First-principles data

According to HSE06 hybrid DFT, a (100)-oriented AlIr2ZrCa surface (#119) (slab thickness = 4.2 Å) (remark: doubtful: it includes the strain energy of another functional's geometry) has a γ_surf of 1.39 J/m2. At the PET-OMAD-S (machine-learned potential) level, a (11-20)-oriented Pd2BaGe surface (#166) (slab thickness = 6.5 Å) shows a γ_surf of 0.85 J/m2. At the r2SCAN meta-GGA level, a (100)-oriented Ti3ZrN4 surface (#139) (slab thickness = 10.8 Å) shows a γ_surf of 1.42 J/m2. At the r2SCAN+SOC level, the (110) surface of Y3CTe (Cmcm) (14.6 Å film) (remark: doubtful: it includes the strain energy of another functional's geometry) shows a γ_surf of 1.16 J/m2. According to MS0, a (010)-oriented Al6Cu2NiPt surface (#8) (slab thickness = 6.2 Å) (remark: doubtful: it includes the strain energy of another functional's geometry) has a γ_surf of 1.52 J/m2. At the HSE06 hybrid DFT level, the (100) surface of SrAg4Ge2 (Cmmm) (8.8 Å film) (remark: doubtful: it includes the strain energy of another functional's geometry) shows a γ_surf of 0.91 J/m2. At the DFT (PBEsol) level, a (001)-oriented Zn4Ag surface (#71) (slab thickness = 6.8 Å) shows a γ_surf of 1.23 J/m2. According to r2SCAN meta-GGA, a (10-10)-oriented MnBaP2S8 surface (#147) (slab thickness = 10.0 Å) has a γ_surf of 0.43 J/m2. At the DFT (PBEsol) level, a (001)-oriented ferrous niobate surface (#12) (slab thickness = 6.0 Å) shows a γ_surf of 0.96 J/m2. According to SevenNet-l3i5 (machine-learned potential), a (100)-oriented Ga5Co2La surface (#71) (slab thickness = 7.9 Å) has a γ_surf of 1.04 J/m2. According to HSE03, the (001) surface of Nb6Mo5Ge (Immm) (13.5 Å film) (remark: doubtful: it includes the strain energy of another functional's geometry) has a γ_surf of 3.04 J/m2. At the r2SCAN+rVV10 level, the (10-11) surface of Co3Al4 (R-3m) (3.4 Å film) shows a γ_surf of 2.28 J/m2. At the HISS level, a (10-10)-oriented NiHf2AsP surface (#194) (slab thickness = 6.5 Å) (remark: doubtful: it includes the strain energy of another functional's geometry) shows a γ_surf of 2.09 J/m2. According to BEEF-vdW, the (001) surface of ThPo2Br2 (C2/m) (13.5 Å film) (remark: doubtful: it includes the strain energy of another functional's geometry) has a γ_surf of 0.10 J/m2. According to r2SCAN meta-GGA, a (010)-oriented NbZr2Hf2N5 surface (#44) (slab thickness = 4.5 Å) has a γ_surf of 1.51 J/m2. According to HISS, a (11-20)-oriented AgPdLa2Ge2 surface (#187) (slab thickness = 6.6 Å) (remark: doubtful: it includes the strain energy of another functional's geometry) has a γ_surf of 1.27 J/m2. According to MACE-MPA-0 (machine-learned potential), the (11-20) surface of MgZn2P2 (P-3m1) (7.8 Å film) has a γ_surf of 0.69 J/m2. At the DFT (PBEsol) level, a (110)-oriented PdRhLa2Ge4 surface (#38) (slab thickness = 7.7 Å) shows a γ_surf of 1.28 J/m2. At the r2SCAN meta-GGA level, the (100) surface of K2MgGeS4 (I-42m) (3.8 Å film) shows a γ_surf of 0.29 J/m2. At the HSE06 hybrid DFT level, a (11-20)-oriented Ni2PdPt surface (#160) (slab thickness = 8.0 Å) (remark: doubtful: it includes the strain energy of another functional's geometry) shows a γ_surf of 1.71 J/m2. At the MS-B86bl level, the (110) surface of Cu8Sn (I4/mmm) (11.0 Å film) (remark: doubtful: it includes the strain energy of another functional's geometry) shows a γ_surf of 1.68 J/m2. According to PBEsol+SOC, a (100)-oriented PtRh2Fe surface (#119) (slab thickness = 3.8 Å) (remark: doubtful: it includes the strain energy of another functional's geometry) has a γ_surf of 2.58 J/m2. According to HSE06 hybrid DFT, a (11-20)-oriented ZnMn2C surface (#160) (slab thickness = 8.4 Å) (remark: doubtful: it includes the strain energy of another functional's geometry) has a γ_surf of 1.73 J/m2. At the HSE06 hybrid DFT level, the (100) surface of LaPtAuSi2 (P4/nmm) (6.5 Å film) (remark: doubtful: it includes the strain energy of another functional's geometry) shows a γ_surf of 1.43 J/m2. According to N12, a (110)-oriented Mg2Ba3 surface (#123) (slab thickness = 12.1 Å) (remark: doubtful: it includes the strain energy of another functional's geometry) has a γ_surf of 0.45 J/m2. At the r2SCAN meta-GGA level, the (10-10) surface of Sr2YS3 (P-3m1) (10.5 Å film) shows a γ_surf of 0.94 J/m2. At the HSE06 hybrid DFT level, a (010)-oriented Ir5Mn surface (#65) (slab thickness = 11.4 Å) (remark: doubtful: it includes the strain energy of another functional's geometry) shows a γ_surf of 3.24 J/m2. According to HISS, a (11-20)-oriented SnInCu6 surface (#187) (slab thickness = 10.9 Å) (remark: doubtful: it includes the strain energy of another functional's geometry) has a γ_surf of 1.19 J/m2. At the DFT (PBEsol) level, the (100) surface of BaUTe4 (C2/m) (12.3 Å film) shows a γ_surf of 0.43 J/m2. According to DFT (PBEsol), a (100)-oriented NiCoCaSi2 surface (#119) (slab thickness = 7.7 Å) has a γ_surf of 1.73 J/m2. According to HSE06 hybrid DFT, a (110)-oriented MgCa4 surface (#87) (slab thickness = 13.6 Å) (remark: doubtful: it includes the strain energy of another functional's geometry) has a γ_surf of 0.50 J/m2. According to PET-OMat-S (machine-learned potential), the (100) surface of Hf2Nb2CN2 (Imm2) (11.0 Å film) has a γ_surf of 1.71 J/m2.